Computed values

[MACE-MPA-0+D3(BJ) (machine-learned potential)] K2NaTa3O9 (P-3m1): K_0 = 185 GPa
[GGA-PBEsol] CdMgZnSSe2 (Cc): ΔE_f = -0.85 eV atom⁻¹
[HSE] Pb3Ge3S2Se2Te2 (Cm): average volume per atom = 28.1 Å³ per atom
[r²SCAN] Rb3Ag2AuCl6 (C2/m) (remark: without LO-TO splitting): highest phonon wavenumber at q = 0 (without LO–TO splitting) = 337 cm⁻¹
[rev-vdW-DF2] Sr2Ru4Si2AsP (Amm2): calculated band gap = 0.00 eV
[r²SCAN] Nb4VCrC2N4 (Cm): minimum first-shell distance around Cr = 2.081 angstrom, distance from chromium to the furthest atom in its first coordination sphere = 2.162 angstrom
[r²SCAN] Eu2FeH6 (Fm-3m): magnetic moment = 1.56 μB per atom
[r²SCAN] Ba4P2O (Cmce), ε_biax = +0.5% in the (001) plane: average volume per atom = 32.1 Å³ per atom